DFT results

[r2SCAN meta-GGA] tetragonal Ba2TmCu3O6 (P4/mmm, tetragonal) (remark: 4f levels left out): ΔE_hull = 0.0 meV atom⁻¹, D_calc = 6.97 g/cm3, total magnetic moment without the 4f contribution = 0.00 μB per formula unit
[HSE06 hybrid DFT] Cu2SiSe1.125S1.875 (Cc, monoclinic), random-alloy phase: energy gap to the conduction band edge at the zone-boundary point k = (0, 1, 0) = 2.21 eV, band gap from the valence band maximum to the conduction band edge near k = (0.6, 0, −0.59) = 2.34 eV, energy gap to the conduction band edge at the zone-boundary point k = (0.5, 0.5, −0.5) = 2.37 eV